Calculated properties

* ZnAg3 (space group Imm2): GGA-PBEsol electronic density of states near the Fermi level (within about 0.4 eV) 0.258 states/eV per atom, direction-averaged ωp 7.717 eV, product of resistivity and electron mean free path, averaged over directions 10.34 10⁻¹⁶ Ω m²
* monoclinic MnFe2Ni3 (space group P2/m), (001) face, 18.2 Å film: GGA-PBEsol electronic density of states near the Fermi level (within about 0.2 eV) 0.951 states/eV per atom, spin polarization near EF -6.53 %, highest spin magnetic moment among all atomic sites 2.855 μ_B
* B1 YBi: GGA-PBE E_f -0.9 eV/atom [experiment: formation enthalpy -44 kcal/mol (NaCl type)]
* hexagonal PbZnTe2 (space group P6_3mc), 2D sheet, 1 layer: LDA (remark: doubtful) ionization potential 5.5 eV
* potarite (PdHg) (space group P4/mmm): GGA-PBE E_f -0.2 eV/atom [experiment: formation enthalpy -11.3 kcal/mol]
* W3MoO12 (space group P4mm), neutral W vacancy (site 2 of 3), 32-atom cell: revPBE calculated largest spacing between adjacent energy levels near the Fermi level 0.309 eV, calculated E_gap (HOMO-LUMO) 0.000 eV
* hexagonal WMo3Te8 (space group P-6m2), substitutional vanadium on the Mo site (site 2 of 2), 1 in 9: rev-vdW-DF2 unit-cell parameter a 3.542 Å, c 27.93 Å, average nearest-neighbor distance at the 6-coordinate dopant site 2.693 Å, ΔV/V (per-atom volumes) -0.450 %
* monoclinic ZrSnSe4 (space group P2/m), 2D sheet, 3 layers: PBE+D3(BJ) electronic density of states near the Fermi level (within about 0.2 eV) 0.248 states/eV per atom
* Ga3As2Sb (space group Imm2), (010) surface, 6.2 Å film: SevenNet-0 (machine-learned potential) surface energy σ 0.6 J/m^2
* hexagonal ZrMoN2 (space group P-6m2), (11-20) face, 4.5 Å film: GGA-PBE electronic density of states near the Fermi level (within about 0.2 eV) 0.593 states/eV per atom
* CdHgSTe (space group R3m): GGA-PBE unit-cell parameter a 4.463 Å, c 21.85 Å, mass per unit volume 6.247 g cm⁻³, average nearest-neighbour interatomic distance 2.648 Å, smallest interatomic separation 2.547 Å
* tetragonal LiBeAs (space group P4/nmm), substitutional P on the As site, 1 in 8: PBE+D3(BJ) (remark: doubtful: it includes the strain energy of another functional's geometry) substitution energy E_sub -0.3 eV
* In4Al2P3As3 (space group Cm): PET-OMat-S+D3(BJ) (machine-learned potential) volume per atom 25 Å³/atom
* orthorhombic BaSrZr2O6 (space group Imm2), substitutional Cl on the O site (site 2 of 3), 8.33% Cl: GGA-PBEsol unit-cell parameter a 5.857 Å, cell length b 8.670 Å, c 5.889 Å, average nearest-neighbor distance at the 2-coordinate dopant site 2.492 Å, ΔV/V (per-atom volumes) 5.428 %
* Cs2PtBr6, slab cut parallel to the (110) plane, about 8 Å thick (on the ordered crystal's own axes): GGA-PBE ionization potential 6.4 eV
* monoclinic Y3In3AlGaN8 (space group Cm): GGA-PBE volume per atom 13 Å³/atom